Calculated properties

Within DFT-PBEsol, Sn7C [Pmm2] is found to have a wavenumber of the lowest-lying optical phonon at the Brillouin zone centre (negative if imaginary) of 31.52 1/cm.

Mo3WIr2Cu2 [C222] was studied in RPA@r2SCAN, where its heat of formation equals 0.10 eV atom⁻¹.

Within HSE12s, intermetallic TiPdPtGa [F-43m, #216] (remark: without LO-TO splitting) is found to have a highest optical phonon frequency at Γ of 219 1/cm.

Within HISS, CaGeN [P4/nmm, #129] is found to have a computed band gap E$_g$ of 0.00 eV.

Na2Mg2AsSb [P4mm] was studied in N12, where its wavenumber of the lowest-lying optical phonon at the Brillouin zone centre (negative if imaginary) equals 93.62 1/cm.

Within DFT-PBEsol, the magnesium bismuth sulfide MgBi$_2$S$_6$ [C2/m, #12] is found to have a heat of formation of -0.41 eV atom⁻¹.

Within DFT-r2SCAN, CSi$_3$ [P-6m2, #187] is found to have a theoretical density of 2.699 g/cm³, an average distance from each atom to its closest neighbor of 2.028 Å, a lattice parameter a of 3.422 Å, a c-axis lattice parameter of 11.68 Å and a mean bond length between the C site and its 4 nearest neighbours of 2.019 Å.

Within DFT (LDA), Sr3GaO [Pm-3m] is found to have a DOS within ~0.2 eV of E$_F$ of 1.019 states/eV per atom, a G$_H$ of 23.75 GPa, an aggregate Young's modulus Y (VRH) of 61.23 GPa, an elastic stiffness constant C$_{11}$ of 69.10 GPa, an elastic stiffness constant C$_{12}$ of 38.07 GPa and an elastic stiffness constant C$_{44}$ of 31.60 GPa.

Within PET-MAD-S 1.6 (machine-learned potential), the lithium barium nitride LiBaN [P4$_2$/mmc, #131] is found to have a wavenumber of the lowest-lying optical phonon at the Brillouin zone centre (negative if imaginary) of 84.75 1/cm.

Within DFT-HSE06, ZnCu$_2$GeTeSe$_3$ [Cm, #8] is found to have a computed E$_g$^dir of 0.706 eV and a harmonic mean of the directional hole effective masses of 0.229 m_0.

Within DFT-HSE06, Zn2GaAl [C2/m] (at 4 GPa) is found to have a computed band gap E$_g$ of 0.00 eV.

Within optPBE-vdW, intermetallic CaZn$_3$Al [I4mm, #107] is found to have a volume of 19.9 Å^3/atom.